Computed values

AlV4C3 MAX phase [#194]
functional: r²SCAN
V c-axis RMS displacement at 298 K: 0.051 Å
√⟨u_⊥c²⟩ of V at 298 K: 0.050 Å
Al c-axis RMS displacement at 298 K: 0.060 Å
√⟨u_⊥c²⟩ of Al at 298 K: 0.077 Å
C c-axis RMS displacement at 298 K: 0.058 Å
√⟨u_⊥c²⟩ of C at 298 K: 0.055 Å

PtCu2Y2Ba3O10 [#12]
functional: r²SCAN
rms displacement u_rms of Cu along [100] at T = 298 K: 0.070 Å
Cu rms displacement from equilibrium along b, ⟨u_b²⟩^(1/2), at 298 K: 0.070 Å
Cu c-axis RMS displacement at 298 K: 0.072 Å
rms displacement u_rms of Pt along [100] at T = 298 K: 0.056 Å
Pt rms displacement from equilibrium along b, ⟨u_b²⟩^(1/2), at 298 K: 0.060 Å
Pt c-axis RMS displacement at 298 K: 0.053 Å

TaInPdO6 [#102]
functional: r²SCAN
Pd c-axis RMS displacement at 298 K: 0.047 Å
√⟨u_⊥c²⟩ of Pd at 298 K: 0.051 Å
In c-axis RMS displacement at 298 K: 0.055 Å
√⟨u_⊥c²⟩ of In at 298 K: 0.067 Å
Ta c-axis RMS displacement at 298 K: 0.051 Å
√⟨u_⊥c²⟩ of Ta at 298 K: 0.058 Å

NiFe2P3O12 [#167]
functional: r²SCAN+U
O c-axis RMS displacement at 298 K: 0.103 Å
√⟨u_⊥c²⟩ of O at 298 K: 0.105 Å

NdBi2O4Cl [P4/mmm]
functional: r²SCAN
Nd c-axis RMS displacement at 298 K: 0.092 Å
√⟨u_⊥c²⟩ of Nd at 298 K: 0.070 Å
Bi c-axis RMS displacement at 298 K: 0.080 Å
√⟨u_⊥c²⟩ of Bi at 298 K: 0.079 Å
O c-axis RMS displacement at 298 K: 0.098 Å
√⟨u_⊥c²⟩ of O at 298 K: 0.081 Å

GaCo2V2Sb [#122]
functional: r²SCAN
V c-axis RMS displacement at 298 K: 0.064 Å
√⟨u_⊥c²⟩ of V at 298 K: 0.065 Å
Co c-axis RMS displacement at 298 K: 0.063 Å
√⟨u_⊥c²⟩ of Co at 298 K: 0.063 Å
Ga c-axis RMS displacement at 298 K: 0.066 Å
√⟨u_⊥c²⟩ of Ga at 298 K: 0.070 Å

Y4TiSi2O9F6 [Cmcm]
functional: r²SCAN
rms displacement u_rms of F along [100] at T = 298 K: 0.109 Å
F rms displacement from equilibrium along b, ⟨u_b²⟩^(1/2), at 298 K: 0.098 Å
F c-axis RMS displacement at 298 K: 0.110 Å

HP-clinoenstatite magnesium metasilicate
functional: r²SCAN
rms displacement u_rms of O along [100] at T = 298 K: 0.071 Å
O rms displacement from equilibrium along b, ⟨u_b²⟩^(1/2), at 298 K: 0.073 Å
O c-axis RMS displacement at 298 K: 0.069 Å

ThCu2K2S4 [#12]
functional: r²SCAN
rms displacement u_rms of K along [100] at T = 298 K: 0.137 Å
K rms displacement from equilibrium along b, ⟨u_b²⟩^(1/2), at 298 K: 0.138 Å
K c-axis RMS displacement at 298 K: 0.136 Å
rms displacement u_rms of Cu along [100] at T = 298 K: 0.118 Å
Cu rms displacement from equilibrium along b, ⟨u_b²⟩^(1/2), at 298 K: 0.136 Å
Cu c-axis RMS displacement at 298 K: 0.134 Å

Mn2TiS4 [Imma]
functional: r²SCAN
rms displacement u_rms of Mn along [100] at T = 298 K: 0.104 Å
Mn rms displacement from equilibrium along b, ⟨u_b²⟩^(1/2), at 298 K: 0.105 Å
Mn c-axis RMS displacement at 298 K: 0.115 Å
rms displacement u_rms of Ti along [100] at T = 298 K: 0.115 Å
Ti rms displacement from equilibrium along b, ⟨u_b²⟩^(1/2), at 298 K: 0.117 Å
Ti c-axis RMS displacement at 298 K: 0.105 Å

vanadium oxymonochloride [#59]
functional: r²SCAN+U+rVV10
rms displacement u_rms of Cl along [100] at T = 298 K: 0.087 Å
Cl rms displacement from equilibrium along b, ⟨u_b²⟩^(1/2), at 298 K: 0.162 Å
Cl c-axis RMS displacement at 298 K: 0.101 Å

inverse spinel copper cobaltite [#74]
functional: r²SCAN+U
rms displacement u_rms of Cu along [100] at T = 298 K: 0.060 Å
Cu rms displacement from equilibrium along b, ⟨u_b²⟩^(1/2), at 298 K: 0.058 Å
Cu c-axis RMS displacement at 298 K: 0.058 Å
rms displacement u_rms of Co along [100] at T = 298 K: 0.059 Å
Co rms displacement from equilibrium along b, ⟨u_b²⟩^(1/2), at 298 K: 0.061 Å
Co c-axis RMS displacement at 298 K: 0.059 Å

Ba3Sb2O [#55]
functional: r²SCAN+rVV10
rms displacement u_rms of O along [100] at T = 298 K: 0.127 Å
O rms displacement from equilibrium along b, ⟨u_b²⟩^(1/2), at 298 K: 0.134 Å
O c-axis RMS displacement at 298 K: 0.107 Å

Ti6Ba2O13 [#12]
functional: r²SCAN+U
rms displacement u_rms of Ba along [100] at T = 298 K: 0.091 Å
Ba rms displacement from equilibrium along b, ⟨u_b²⟩^(1/2), at 298 K: 0.075 Å
Ba c-axis RMS displacement at 298 K: 0.104 Å
rms displacement u_rms of Ti along [100] at T = 298 K: 0.069 Å
Ti rms displacement from equilibrium along b, ⟨u_b²⟩^(1/2), at 298 K: 0.064 Å
Ti c-axis RMS displacement at 298 K: 0.063 Å

Rh2BaB2 [#139]
functional: r²SCAN
Ba c-axis RMS displacement at 298 K: 0.087 Å
√⟨u_⊥c²⟩ of Ba at 298 K: 0.099 Å
Rh c-axis RMS displacement at 298 K: 0.081 Å
√⟨u_⊥c²⟩ of Rh at 298 K: 0.056 Å
B c-axis RMS displacement at 298 K: 0.101 Å
√⟨u_⊥c²⟩ of B at 298 K: 0.074 Å

ordered In0.5Al0.5N [#26]
functional: r²SCAN
rms displacement u_rms of N along [100] at T = 298 K: 0.066 Å
N rms displacement from equilibrium along b, ⟨u_b²⟩^(1/2), at 298 K: 0.066 Å
N c-axis RMS displacement at 298 K: 0.067 Å

CrInMgO4 [#91]
functional: r²SCAN+U
Mg c-axis RMS displacement at 298 K: 0.072 Å
√⟨u_⊥c²⟩ of Mg at 298 K: 0.070 Å
In c-axis RMS displacement at 298 K: 0.067 Å
√⟨u_⊥c²⟩ of In at 298 K: 0.065 Å
Cr c-axis RMS displacement at 298 K: 0.058 Å
√⟨u_⊥c²⟩ of Cr at 298 K: 0.058 Å

SnPdS [#29]
functional: r²SCAN
rms displacement u_rms of S along [100] at T = 298 K: 0.077 Å
S rms displacement from equilibrium along b, ⟨u_b²⟩^(1/2), at 298 K: 0.078 Å
S c-axis RMS displacement at 298 K: 0.078 Å

Th2O(PO4)2 [Cmce]
functional: r²SCAN
rms displacement u_rms of Th along [100] at T = 298 K: 0.075 Å
Th rms displacement from equilibrium along b, ⟨u_b²⟩^(1/2), at 298 K: 0.066 Å
Th c-axis RMS displacement at 298 K: 0.070 Å
rms displacement u_rms of P along [100] at T = 298 K: 0.082 Å
P rms displacement from equilibrium along b, ⟨u_b²⟩^(1/2), at 298 K: 0.072 Å
P c-axis RMS displacement at 298 K: 0.069 Å

V2Ta2C3 [#12]
functional: r²SCAN
rms displacement u_rms of C along [100] at T = 298 K: 0.058 Å
C rms displacement from equilibrium along b, ⟨u_b²⟩^(1/2), at 298 K: 0.056 Å
C c-axis RMS displacement at 298 K: 0.059 Å

IrSe2F [#12]
functional: r²SCAN
rms displacement u_rms of Ir along [100] at T = 298 K: 0.068 Å
Ir rms displacement from equilibrium along b, ⟨u_b²⟩^(1/2), at 298 K: 0.082 Å
Ir c-axis RMS displacement at 298 K: 0.067 Å
rms displacement u_rms of Se along [100] at T = 298 K: 0.079 Å
Se rms displacement from equilibrium along b, ⟨u_b²⟩^(1/2), at 298 K: 0.093 Å
Se c-axis RMS displacement at 298 K: 0.079 Å

ZnCu2CaBa2O6 [#123]
functional: r²SCAN
Ba c-axis RMS displacement at 298 K: 0.082 Å
√⟨u_⊥c²⟩ of Ba at 298 K: 0.083 Å
Ca c-axis RMS displacement at 298 K: 0.081 Å
√⟨u_⊥c²⟩ of Ca at 298 K: 0.077 Å
Cu c-axis RMS displacement at 298 K: 0.088 Å
√⟨u_⊥c²⟩ of Cu at 298 K: 0.061 Å

HgCdS2 [I-42d]
functional: r²SCAN+rVV10
Hg c-axis RMS displacement at 298 K: 0.182 Å
√⟨u_⊥c²⟩ of Hg at 298 K: 0.188 Å
Cd c-axis RMS displacement at 298 K: 0.146 Å
√⟨u_⊥c²⟩ of Cd at 298 K: 0.147 Å
S c-axis RMS displacement at 298 K: 0.134 Å
√⟨u_⊥c²⟩ of S at 298 K: 0.134 Å

SrAl12O19 [P63mc]
functional: r²SCAN
Sr c-axis RMS displacement at 298 K: 0.077 Å
√⟨u_⊥c²⟩ of Sr at 298 K: 0.075 Å
Al c-axis RMS displacement at 298 K: 0.063 Å
√⟨u_⊥c²⟩ of Al at 298 K: 0.054 Å
O c-axis RMS displacement at 298 K: 0.064 Å
√⟨u_⊥c²⟩ of O at 298 K: 0.061 Å

CuSm2RbSe4 [#63]
functional: r²SCAN+rVV10
rms displacement u_rms of Rb along [100] at T = 298 K: 0.111 Å
Rb rms displacement from equilibrium along b, ⟨u_b²⟩^(1/2), at 298 K: 0.114 Å
Rb c-axis RMS displacement at 298 K: 0.150 Å
rms displacement u_rms of Sm along [100] at T = 298 K: 0.085 Å
Sm rms displacement from equilibrium along b, ⟨u_b²⟩^(1/2), at 298 K: 0.096 Å
Sm c-axis RMS displacement at 298 K: 0.095 Å

PtGaTaO6 [P42nm]
functional: r²SCAN
O c-axis RMS displacement at 298 K: 0.063 Å
√⟨u_⊥c²⟩ of O at 298 K: 0.074 Å

YbNa2GeO4 [#121]
functional: r²SCAN
O c-axis RMS displacement at 298 K: 0.102 Å
√⟨u_⊥c²⟩ of O at 298 K: 0.101 Å

MoTaMg2O6 [#146]
functional: r²SCAN+U
Mg c-axis RMS displacement at 298 K: 0.078 Å
√⟨u_⊥c²⟩ of Mg at 298 K: 0.072 Å
Ta c-axis RMS displacement at 298 K: 0.054 Å
√⟨u_⊥c²⟩ of Ta at 298 K: 0.054 Å
Mo c-axis RMS displacement at 298 K: 0.054 Å
√⟨u_⊥c²⟩ of Mo at 298 K: 0.053 Å

wurtzite magnesium telluride
functional: r²SCAN+rVV10
Mg c-axis RMS displacement at 298 K: 0.145 Å
√⟨u_⊥c²⟩ of Mg at 298 K: 0.142 Å
Te c-axis RMS displacement at 298 K: 0.131 Å
√⟨u_⊥c²⟩ of Te at 298 K: 0.131 Å

Gd2W2O9 [P-1]
functional: r²SCAN
rms displacement u_rms of Gd along [100] at T = 298 K: 0.069 Å
Gd rms displacement from equilibrium along b, ⟨u_b²⟩^(1/2), at 298 K: 0.077 Å
Gd c-axis RMS displacement at 298 K: 0.075 Å
rms displacement u_rms of W along [100] at T = 298 K: 0.060 Å
W rms displacement from equilibrium along b, ⟨u_b²⟩^(1/2), at 298 K: 0.059 Å
W c-axis RMS displacement at 298 K: 0.062 Å

Ca6N2Se3 [#167]
functional: r²SCAN
Ca c-axis RMS displacement at 298 K: 0.094 Å
√⟨u_⊥c²⟩ of Ca at 298 K: 0.099 Å
N c-axis RMS displacement at 298 K: 0.076 Å
√⟨u_⊥c²⟩ of N at 298 K: 0.090 Å
Se c-axis RMS displacement at 298 K: 0.097 Å
√⟨u_⊥c²⟩ of Se at 298 K: 0.089 Å

orthorhombic dicalcium silicide [#62]
functional: r²SCAN
rms displacement u_rms of Ca along [100] at T = 298 K: 0.120 Å
Ca rms displacement from equilibrium along b, ⟨u_b²⟩^(1/2), at 298 K: 0.117 Å
Ca c-axis RMS displacement at 298 K: 0.113 Å
rms displacement u_rms of Si along [100] at T = 298 K: 0.114 Å
Si rms displacement from equilibrium along b, ⟨u_b²⟩^(1/2), at 298 K: 0.102 Å
Si c-axis RMS displacement at 298 K: 0.104 Å